* PdIn<sub>2</sub> in Fm-3m, (3 3 1)-oriented surface: r2SCAN+rVV10 surface energy 1.13 J/m2
* PmIrSi<sub>2</sub> in Cmcm, (1 0 0)-oriented surface: r²SCAN surface energy 1.64 J/m2
* LiCN in Pnma, (011) surface: r²SCAN surface energy 0.16 J/m2
* hcp Dy in P63/mmc, (0001) surface: r²SCAN surface energy 1.12 J/m2
* ZrNiAu in Pnma, (2 1 0)-oriented surface, non-spin-polarized: r²SCAN surface energy 1.55 J/m2
* RbNi<sub>2</sub>Al<sub>9</sub> in P6/mmm, (20-21)-oriented surface, non-spin-polarized: r²SCAN surface energy 1.04 J/m2
* Ca<sub>2</sub>HfO<sub>4</sub> in Pbam, (1 0 1)-oriented surface: r²SCAN surface energy 1.25 J/m2
* Sr<sub>4</sub>Sn<sub>3</sub>O<sub>10</sub> in I4/mmm, (1 0 1)-oriented surface: r²SCAN (remark: perhaps lowered by a distortion) surface energy 1.16 J/m2
* MgFeGaO<sub>4</sub> in Imma, (0 0 1)-oriented surface: r2SCAN+U surface energy 1.35 J/m2
* K<sub>2</sub>TeS<sub>3</sub> in P-3, (11-22)-oriented surface: r2SCAN+rVV10 surface energy 0.32 J/m2
* BaGaAlS<sub>4</sub> in Fddd, (0 1 0)-oriented surface: r2SCAN+rVV10 surface energy 0.62 J/m2
* TaNb in Pm-3m, (2 1 0)-oriented surface: r²SCAN surface energy 2.55 J/m2